Simulation summary

compound & symmetry & system & functional & remark & result & measured \\
\hline
PtVS4 & P2/m & - & PBE+D3(BJ) & - & volume per atom 17 Å³ per atom & - \\
dolomite-type MgCdC2O6 & R-3 & -1.5% biaxial strain in the (0001) plane & PBE & - & cell length a 4.773 Å; unit-cell edge length c 16.12 Å; ρ_calc 4.021 g/cm^3; average nearest-neighbor distance 1.480 Å; shortest C–neighbor distance in the first coordination shell 1.296 Å; longest center-to-vertex distance in the C coordination polyhedron 1.296 Å & unstrained MgCdC2O6 (dolomite type, R-3): a = 4.777, c = 15.641 Å \\
cubic spinel Ge2SiN4 & - & - & rSCAN & - & calculated band gap 2.3 eV & - \\
Cs2AuInBr6 & P4/mmm & - & PET-OMAD-S (machine-learned potential) & - & enthalpy of formation -1.2 eV atom⁻¹ & - \\
ordered InP0.5As0.5 & P-4m2 & (001) biaxial strain, ε = +0.5% & PBEsol & - & volume per atom 27 Å³ per atom & - \\
SnSSe & P-3m1 & -1.6% biaxial strain in the (0001) plane & PBE0@PBE & - & calculated lowest direct bandgap 2.521 eV & - \\
ordered Cd0.5Zn0.5S0.5Se0.5 & P3m1 & - & vdW-DF2 & - & enthalpy of formation -0.8 eV atom⁻¹ & - \\
In2YLaO6 & P3m1 & - & MACE-MPA-0 (machine-learned potential) & without LO-TO splitting & highest optical phonon frequency at Γ 506 cm⁻¹ & - \\